Simulation summary

formula & case & theory & remark & result \\
\hline
a free-standing (101) film of 5 cation layers cut from tetragonal (P42/nmc) Hf0.5Zr0.5O2 & indexed on a 3.6 × 3.6 × 5.2 Å cell, Hf and Zr in alternate planes, with 4 × (O replaced by NH) on each face per 45 Å² cell & r²SCAN+rVV10 & not checked against measurements; sensitive to the arrangement of H & change from the bulk in the spacing between cation layers 1 and 2 (counted from the face with the higher vacuum level) -1.2 %; change from the bulk in the spacing between cation layers 2 and 3 (counted from the face with the higher vacuum level) -0.1 %; change from the bulk in the spacing between cation layers 3 and 4 (counted from the face with the higher vacuum level) 1.2 %; change from the bulk in the spacing between cation layers 4 and 5 (counted from the face with the higher vacuum level) -2.2 % \\
unsupported (100) nanosheet comprising 8 cationic layers of t-HfO2 (P42/nmc) & 3.6 × 3.6 × 5.2 Å cell setting, bare surfaces, lateral lattice parameters relaxed, areas from the unrelaxed slab & r²SCAN+rVV10 & this method missed its lab check; the film left that phase as it relaxed, and what it became depends on the search & change from the bulk in the spacing between cation layers 1 and 2 (counted from the surface, mean of both faces) -38.8 %; change from the bulk in the spacing between cation layers 2 and 3 (counted from the surface, mean of both faces) 45.6 %; change from the bulk in the spacing between cation layers 3 and 4 (counted from the surface, mean of both faces) -31.9 %; change from the bulk in the spacing between cation layers 4 and 5 (counted from the surface, mean of both faces) 41.8 % \\
a free-standing (100) film of 8 cation layers cut from cubic (Fm-3m) ZrO2 & bare, held to its symmetry & r²SCAN+rVV10 & this method missed its lab check; keeps its phase only while its symmetry is held & change from the bulk in the spacing between cation layers 1 and 2 (counted from the surface, mean of both faces) -2.7 %; change from the bulk in the spacing between cation layers 2 and 3 (counted from the surface, mean of both faces) 0.8 %; change from the bulk in the spacing between cation layers 3 and 4 (counted from the surface, mean of both faces) -0.1 %; change from the bulk in the spacing between cation layers 4 and 5 (counted from the surface, mean of both faces) 0.1 % \\
isolated slab of 6 cation layers cleaved from bulk brookite TiO2 parallel to (100) & indices w.r.t. 9.2×5.4×5.1 Å cell, O swapped for 2 F on both sides, 1× per side per 28 Å² & r²SCAN+rVV10 & not checked against measurements & change from the bulk in the spacing between cation layers 1 and 2 (counted from the surface, mean of both faces) -1.2 %; change from the bulk in the spacing between cation layers 2 and 3 (counted from the surface, mean of both faces) -0.1 %; change from the bulk in the spacing between cation layers 3 and 4 (counted from the surface, mean of both faces) -0.7 % \\